Formula & Case & Functional & Remark & Result \\
\hline
amorphous InGaZnO$_4$ with a low mass density of 4.75 g cm⁻³ & O atom (neighbours Zn at 1.98 Å (which has 4 O), Zn at 2.06 Å (5 O), In at 2.10 Å (5 O), In at 2.16 Å (5 O)), defect-free, melt-quenched sample 6, broadened by 1 eV, energy scale aligned to the experimental peak of ZnO & r2SCAN with a full core hole & not checked against measurements; a learned potential made the glass & X-ray absorption cross-section σ at O K-edge peak 1 of 3 1.03 Mb; O K-edge XAS intensity at the top of peak 2 of 3 (as a cross section) 0.72 Mb; absolute height of the 3rd of 3 oxygen K-edge absorption peaks 0.59 Mb \\
Ru substituting for Al at the coincidence interface of Al-terminated θ-CuAl2(001) with Ti(0001) & area per solute 1.08 nm², surface cell ratio 3:15, relative rotation 15°, residual Ti strain 0.1% / -3.6% & RPBE & not checked against measurements; an idealized interface, with no sites tried inside the Ti; the partner has distorted; the interface was relaxed in a higher electronic state & impurity segregation energy at the most favourable site with respect to a substitutional lattice site in bulk CuAl$_2$ (negative = exothermic) -1.07 eV \\